First-principles data

In2Ge3Se2Cl2 [P-3m1], element: Ge by r2SCAN => mean screening shift of Ge 3d5/2 0.46 eV